First-principles data

When InBPSb in P-4m2 is calculated with mBEEF, the atomic volume is 21 A^3/atom. When PbSrCu2Lu2Se6 in Amm2 is calculated with AM05, the atomic volume is 23 A^3/atom. When MgZnO2 in I-42d (+0.75% biaxial strain in the (001) plane) is calculated with LDA, the atomic volume is 12 A^3/atom. When Co3Pt2Mn in C2/m (+1.5% uniaxial strain along [010]) is calculated with PBEsol, the atomic volume is 12 A^3/atom. We ran LDA on TlAuI4 in C2/m (at 2 GPa) and found that its atomic volume is 33 A^3/atom. When ZnPbMg2Te4 in Pm (+1.5% uniaxial strain along [100]) is calculated with r2SCAN, the atomic volume is 34 A^3/atom. We ran PBEsol on Pt4Sr3BaTe4 in C2/m (-0.5% uniaxial strain along [010]) and found that its atomic volume is 26 A^3/atom. When MgMoF6 in P-31c (-0.8% biaxial strain in the (0001) plane) is calculated with PBEsol, the atomic volume is 13 A^3/atom.